According to HSE06 on r²SCAN geometries, an O atom (bonded to 3 Ga at 1.85 to 2.02 Å) in am-Ga2O3 (quenched sample no. 8, free of defects) (remark: such values missed their lab check; a learned potential made the glass) has a ¹⁷O QCC (C_Q) of 6.63 MHz.
According to RPBE//rev-vdW-DF2, SiFCH3* dissociation to SiCH3* and F* on Mo/Si-terminated t-MoSi2(110) (remark: not checked against measurements) has a ΔEr (each adsorbed species calculated separately) of 0.06 eV.
According to harmonic transition-state theory on optB88-vdW//rev-vdW-DF2, the reaction CH3OH* → CH3* + OH* on Rh(211) precovered with 1.7 hfac per nm² (1.78 nm² cell, hfac: hexafluoroacetylacetonate) (remark: the same calculation in rev-vdW-DF2 missed its lab check on clean surfaces' barriers; the layer has a lower arrangement that the search missed; the search may have missed a lower arrangement of the layer; any barrier to entering the layer is left out) has a log₁₀ of the reaction probability per gas-surface collision at 300 °C, without blocking by the layer of -4.7.
According to PBEsol ΔSCF on r²SCAN+rVV10 geometries, an O atom (bonded to H and C) of intact adsorbed acetic acid on (2×2) adatom and rest-atom reconstruction of bare Si(111) (coverage 0.65 × 10¹⁴ cm⁻²) (remark: the real surface's full reconstruction is left out; at best metastable, as a reacted form is lower; a bond of the surface opens) has an EB(O 1s) (adsorbate-free surface E_vac = 0, calibrated to one experimental line) of 537.69 eV.
At the r²SCAN+rVV10 on r²SCAN geometries level, an extra tungsten atom in amorphous SiOₓ where x = 1.5 (in the 0 charge state, mean over the most stable site of each cell) (remark: not checked against measurements; the glass is a bond-switching model) shows a formation energy in the W-rich limit (bulk W reference) of 4.26 eV and an insertion energy relative to an isolated W atom of -4.10 eV.
At the DFT (r2SCAN) level, a near-interface Ge dangling bond backed by three Ge, Al2O3 on Ge(001) (0.7 Å into the Ge from interface 1, the upper (001) face of Ge against Al2O3, total charge 0, reaction: among the atoms of Ge• + HCl, a step that breaks Ge-Ge, O-H and O-Al and forms Ge-H and Ge-Cl) (remark: one path at one site in one model; a more direct path may be much lower; only H's modes are counted; not checked against measurements) shows a zero-point energy of the transition state minus that of the reactant state, with hydrogen of -0.198 eV, a forward-barrier shift from zero-point motion with deuterium of -0.140 eV, a zero-point shift of the backward barrier, protium of -0.098 eV, a zero-point correction to the reverse barrier with deuterium of -0.069 eV, a ZPE correction to the reaction energy (H) of -0.100 eV and a zero-point energy contribution to ΔE of reaction, with deuterium of -0.070 eV.
According to DFT (r2SCAN), interstitial H in amorphous In-Hf-O with an In/Hf atomic ratio of 5/1 (remark: a learned potential made the glass; the activation energy is too high, to judge by measurements on In-Ga-Zn oxides) has a sample-to-sample standard deviation of the long-range migration barrier out of the deepest site, charge state +1 of 0.16 eV.
At the r²SCAN+rVV10 on rescaled r²SCAN geometries level, B interstitial migration in tantalum nitride (TaN) [P-62m] (in its equilibrium configuration B kicks out a host N atom and occupies its site) (remark: not checked against measurements) shows a diffusion barrier along [001] without ZPE correction of 3.24 eV and an Em along [001] (incl. r2SCAN ZPE) of 3.21 eV.
At the DD-RSH-CAM level, the point defect Li_Sr in Aurivillius-phase SrBi2Ta2O9 [Cmc21] (remark: a charge may not be stable; this method missed its lab check) shows a (0/-) level relative to the valence band maximum of 1.10 eV and a (0/-) level's depth below the conduction band minimum of 3.33 eV.
According to RPBE at r²SCAN's lattice, the (Be_Ga + v_Ga) complex in gallium arsenide (GaAs) (charge -1, Cs symmetry, local vibrational mode: the 2nd highest of 3) (remark: the ground state's spin is unsure) has a harmonic vibrational frequency (64-site supercell, single k-point) of 397 cm⁻¹.
According to ωB97X-D3(BJ), SnHCl3 + SiH4 → SnH2Cl2 + SiH3Cl (gas-phase ligand exchange) has a d(Sn-Cl) for the reacting bond of reactant 1 of 2.29 Å, a Mayer bond index for the Sn-Cl bond that reacts in the first reactant of 1.01, a q_Hirshfeld(Sn) in the first reactant of 0.55 e, a reacting Si-H bond distance in reactant 2 of 1.48 Å, a Si–H Mayer bond order in the second reactant (reacting bond) of 0.96 and a silicon partial charge in reactant 2 (Hirshfeld scheme) of 0.29 e.
At the r²SCAN ΔSCF on r²SCAN+rVV10 geometries level, a C atom (in C8H13Pt; bonded to H, 2 C and Pt; one of 2 alike) of reacted Pt(MeCp)Me3 (split into C8H13Pt (on Ga and N) and CH3 (on Ga)) on bare GaN(10-10) surface (coverage 1.01 × 10¹⁴ cm⁻²) (remark: not checked against measurements; other products may be lower) shows a core-level C 1s binding-energy shift (relative to C bonded to H, 2 C and Pt in gaseous Pt(MeCp)Me3, a mean over 4 such atoms) of -0.40 eV, an initial-state part of the C 1s shift (relative to C bonded to H, 2 C and Pt in gaseous Pt(MeCp)Me3, a mean over 4 such atoms) of 1.16 eV and a final-state (screening) part of the C 1s shift (relative to C bonded to H, 2 C and Pt in gaseous Pt(MeCp)Me3, a mean over 4 such atoms) of -1.56 eV.